Calculated properties

oxygen vacancy near the interface between amorphous Al₂O₃ and ZnO(112̄0), interface 1, 5.5 Å into ZnO, 4×Zn coordination; HSE06 (remark: one site in one model; this method missed its lab check); +2/0 CTL relative to the ZnO VBM: 1.63 eV; conduction band minimum of ZnO minus the (+2/0) charge transition level: 0.89 eV; (+2/0) charge transition level above the a-Al₂O₃ VBM: 1.40 eV; (+2/0) charge transition level below the CBM of amorphous Al₂O₃: 4.04 eV